DFT results

Crystal	Symmetry	Case	Theory	Remark	Result
NbSi2Ti	Cmmm, No. 65	-	PBE	-	V/N 15.3 Å^3/atom
α-quartz SiO2	P3221	-0.8% biaxial strain in the (0001) plane	PW91	doubtful: it includes the strain energy of another functional's geometry	elastic strain energy 4.662 meV atom⁻¹
ordered Sn0.5Si0.5O2	Cmmm, No. 65	+3% (001) biaxial strain, out-of-plane dimension fixed	rigid-ion Morse (force field)	without LO-TO splitting	top zone-centre optical mode 855 cm-1
BiGeSbTe4	C2/m, No. 12	(001)-plane biaxial strain: -2%	PBE	doubtful: the average over energy may be far from the value at the Fermi level itself, and can even change the other way	electronic density of states near the Fermi level (within about 0.4 eV) 0.448 states/eV per atom